crystal	case	functional	remark	result
HfO2 (Pca2₁) doped with Ti at 12.5% of the cation sublattice	stress-free, one quasi-random Hf28Ti4O64 cell, single domain, axis 1 the long one and 3 along the polarization as counted from fluorite	PBEsol	not checked against measurements	piezoelectric constant e31 -2.84 C/m²; piezoelectric constant e32 -1.99 C/m²; piezoelectric constant e15 -0.51 C/m²; piezoelectric constant e24 0.75 C/m²
polar Pca2₁ phase of Hf0.5Zr0.5O2 with 3.12 cat.% Sr and compensating vacancies on 1.56% of O sites	(001) film at -3% biaxial strain, one quasi-random Zr16Hf15SrO63 cell, single domain, axis 1 the long one and 3 along the polarization as counted from fluorite	r2SCAN	not checked against measurements	piezoelectric constant e31 -0.57 C/m²; piezoelectric constant e32 -1.90 C/m²; piezoelectric constant e15 0.01 C/m²; piezoelectric constant e24 0.78 C/m²
polar orthorhombic ZrO2 (space group Pca2_1) with 6.25% of the cations replaced by Al and 6.25% by Ta	(001) film at -2% biaxial strain, one quasi-random Zr28Al2Ta2O64 cell, single domain, axis 1 the long one and 3 along the polarization as counted from fluorite	r2SCAN	not checked against measurements	piezoelectric constant e31 -1.69 C/m²; piezoelectric constant e32 -2.13 C/m²; piezoelectric constant e15 -0.30 C/m²; piezoelectric constant e24 0.66 C/m²
w-GaN:B with B at 16.7% of cation sites	stress-free, one quasi-random Ga40B8N48 cell, single domain	HSE06	not checked against measurements	piezoelectric constant e31 -0.41 C/m²; piezoelectric constant e15 -0.22 C/m²; piezoelectric constant e31,f of a clamped film -0.45 C/m²
polar orthorhombic (Pca21) ZrO2 with Ba on 3.12% of the cation sites and compensating vacancies on 1.56% of the O sites	(001) film at -2% biaxial strain, one quasi-random Zr31BaO63 cell, single domain, axis 1 the long one and 3 along the polarization as counted from fluorite	PBEsol	not checked against measurements	piezoelectric constant e31 -0.79 C/m²; piezoelectric constant e32 -2.01 C/m²; piezoelectric constant e15 -0.06 C/m²; piezoelectric constant e24 0.80 C/m²
cation-deficient wurtzite Zn0.67Mg0.33O with 2.08% of cation sites vacant to compensate Sc on 4.17% of cation sites	stress-free, one quasi-random Zn29Mg16Sc2O48 cell, single domain	HSE06	not checked against measurements	piezoelectric constant e31 -0.39 C/m²; piezoelectric constant e15 -0.37 C/m²; piezoelectric constant e31,f of a clamped film -2.19 C/m²
polar orthorhombic (space group No. 29) ZrO2 co-substituted with Y (6.25% of cation sites) and Ge (3.12% of cation sites) plus compensating O-site vacancies (1.56% of O sites)	stress-free, one quasi-random Zr29Y2GeO63 cell, single domain, axis 1 the long one and 3 along the polarization as counted from fluorite	LDA	not checked against measurements	piezoelectric constant e31 -0.74 C/m²; piezoelectric constant e32 -1.52 C/m²; piezoelectric constant e15 -0.01 C/m²; piezoelectric constant e24 0.69 C/m²
HfO2 (Pca2₁) doped with Ce at 6.25% of the cation sublattice	(001) film at -3% biaxial strain, one quasi-random Hf30Ce2O64 cell, single domain, axis 1 the long one and 3 along the polarization as counted from fluorite	PBEsol	not checked against measurements	piezoelectric constant e31 -0.62 C/m²; piezoelectric constant e32 -1.50 C/m²; piezoelectric constant e15 0.09 C/m²; piezoelectric constant e24 0.90 C/m²
polar orthorhombic (Pca21) Hf0.5Zr0.5O2 with La on 12.5% of the cation sites and compensating vacancies on 3.12% of the O sites	(111) film at 0% biaxial strain, one quasi-random Hf14Zr14La4O62 cell, single domain, axis 1 the long one and 3 along the polarization as counted from fluorite	PBEsol	not checked against measurements	piezoelectric constant e31 -0.87 C/m²; piezoelectric constant e32 -1.43 C/m²; piezoelectric constant e15 0.08 C/m²; piezoelectric constant e24 0.60 C/m²
polar Pca2₁ phase of ZrO2 with 6.25 cat.% Ba and compensating vacancies on 3.12% of O sites	(001) film at -2% biaxial strain, one quasi-random Zr30Ba2O62 cell, single domain, axis 1 the long one and 3 along the polarization as counted from fluorite	r2SCAN	not checked against measurements	piezoelectric constant e31 -1.00 C/m²; piezoelectric constant e32 -2.24 C/m²; piezoelectric constant e15 -0.15 C/m²; piezoelectric constant e24 0.62 C/m²
w-ZnO:Be with Be at 50% of cation sites	stress-free, one quasi-random Zn24Be24O48 cell, single domain	r2SCAN	not checked against measurements	piezoelectric constant e31 -0.46 C/m²; piezoelectric constant e15 -0.23 C/m²; piezoelectric constant e31,f of a clamped film -0.69 C/m²
yttrium-substituted ZrO2 in the ferroelectric o-phase (Pca21) with a cation doping level of 12.5%, a compensating vacancy concentration of 3.12% of O sites and sequential dopant filling of adjacent (001) cation layers	stress-free, Zr28Y4O62 cell, single domain, axis 1 the long one and 3 along the polarization as counted from fluorite	HSE06	not checked against measurements; the polar phase is strongly distorted	piezoelectric constant e31 0.24 C/m²; piezoelectric constant e32 -0.92 C/m²; piezoelectric constant e15 0.06 C/m²; piezoelectric constant e24 0.88 C/m²
polar Pca2₁ phase of Hf0.5Zr0.5O2 with 6.25 cat.% Sc and compensating vacancies on 1.56% of O sites	(001) film at -2% biaxial strain, one quasi-random Hf15Zr15Sc2O63 cell, single domain, axis 1 the long one and 3 along the polarization as counted from fluorite	LDA	not checked against measurements	piezoelectric constant e31 -0.30 C/m²; piezoelectric constant e32 -1.55 C/m²; piezoelectric constant e15 0.06 C/m²; piezoelectric constant e24 0.90 C/m²
polar Pca2₁ phase of ZrO2 with 3.12 cat.% Mg and compensating vacancies on 1.56% of O sites	(001) film at -3% biaxial strain, one quasi-random Zr31MgO63 cell, single domain, axis 1 the long one and 3 along the polarization as counted from fluorite	r2SCAN+rVV10	not checked against measurements	piezoelectric constant e31 -0.21 C/m²; piezoelectric constant e32 -2.23 C/m²; piezoelectric constant e15 0.05 C/m²; piezoelectric constant e24 0.93 C/m²
polar orthorhombic Hf0.5Zr0.5O2 (space group Pca2_1) with 12.5% of the cations replaced by Ga and 12.5% by Ta	stress-free, one quasi-random Hf12Zr12Ga4Ta4O64 cell, single domain, axis 1 the long one and 3 along the polarization as counted from fluorite	r2SCAN	not checked against measurements; the polar phase is strongly distorted	piezoelectric constant e31 -3.99 C/m²; piezoelectric constant e32 -3.37 C/m²; piezoelectric constant e15 -0.57 C/m²; piezoelectric constant e24 0.54 C/m²
polar orthorhombic (Pca21) HfO2 with Ba on 3.12% of the cation sites and compensating vacancies on 1.56% of the O sites	(111) film at +3% biaxial strain, one quasi-random Hf31BaO63 cell, single domain, axis 1 the long one and 3 along the polarization as counted from fluorite	LDA	not checked against measurements	piezoelectric constant e31 -2.51 C/m²; piezoelectric constant e32 -1.84 C/m²; piezoelectric constant e15 -0.51 C/m²; piezoelectric constant e24 0.58 C/m²
polar orthorhombic HfO2 (space group Pca2_1) with 12.5% of the cations replaced by Ga and 12.5% by Ta	stress-free, one quasi-random Hf24Ga4Ta4O64 cell, single domain, axis 1 the long one and 3 along the polarization as counted from fluorite	PBEsol	not checked against measurements	piezoelectric constant e31 -3.13 C/m²; piezoelectric constant e32 -1.90 C/m²; piezoelectric constant e15 -0.53 C/m²; piezoelectric constant e24 0.79 C/m²
polar orthorhombic (Pca21) ZrO2 with Sr on 6.25% of the cation sites and Mo on 6.25% of the cation sites	stress-free, one quasi-random Zr28Sr2Mo2O64 cell, single domain, axis 1 the long one and 3 along the polarization as counted from fluorite	PBEsol	not checked against measurements	piezoelectric constant e31 -2.67 C/m²; piezoelectric constant e32 -2.28 C/m²; piezoelectric constant e15 -0.32 C/m²; piezoelectric constant e24 0.89 C/m²
polar orthorhombic (Pca21) ZrO2 with Mo on 12.5% of the cation sites and compensating vacancies on 6.25% of the cation sites	stress-free, one quasi-random Zr26Mo4O64 cell, single domain, axis 1 the long one and 3 along the polarization as counted from fluorite	PBEsol	not checked against measurements	piezoelectric constant e31 -2.60 C/m²; piezoelectric constant e32 -2.40 C/m²; piezoelectric constant e15 -0.39 C/m²; piezoelectric constant e24 0.70 C/m²
polar orthorhombic (Pca21) Hf0.75Zr0.25O2 with La on 12.5% of the cation sites and compensating vacancies on 3.12% of the O sites	stress-free, one quasi-random Hf21Zr7La4O62 cell, single domain, axis 1 the long one and 3 along the polarization as counted from fluorite	r2SCAN	not checked against measurements	piezoelectric constant e31 -2.07 C/m²; piezoelectric constant e32 -1.53 C/m²; piezoelectric constant e15 0.14 C/m²; piezoelectric constant e24 0.52 C/m²
w-AlN:Sc with Sc at 41.7% of cation sites	(0001) film at +1% biaxial strain, one quasi-random Al28Sc20N48 cell, single domain	r2SCAN+rVV10	not checked against measurements	piezoelectric constant e31 -0.81 C/m²; piezoelectric constant e15 -0.15 C/m²; piezoelectric constant e31,f of a clamped film -4.08 C/m²
w-GaN:B with B at 20.8% of cation sites	stress-free, one quasi-random Ga38B10N48 cell, single domain	r2SCAN	not checked against measurements	piezoelectric constant e31 -0.43 C/m²; piezoelectric constant e15 -0.21 C/m²; piezoelectric constant e31,f of a clamped film -0.45 C/m²
ZrO2 (Pca2₁) doped with Ti at 25% of the cation sublattice	stress-free, one quasi-random Zr24Ti8O64 cell, single domain, axis 1 the long one and 3 along the polarization as counted from fluorite	r2SCAN+rVV10	not checked against measurements	piezoelectric constant e31 -5.96 C/m²; piezoelectric constant e32 -4.19 C/m²; piezoelectric constant e15 -0.92 C/m²; piezoelectric constant e24 0.38 C/m²
polar Pca2₁ phase of ZrO2 with 6.25 cat.% Sr and compensating vacancies on 3.12% of O sites	(001) film at -2% biaxial strain, one quasi-random Zr30Sr2O62 cell, single domain, axis 1 the long one and 3 along the polarization as counted from fluorite	LDA	not checked against measurements	piezoelectric constant e31 -0.14 C/m²; piezoelectric constant e32 -2.39 C/m²; piezoelectric constant e15 0.06 C/m²; piezoelectric constant e24 0.71 C/m²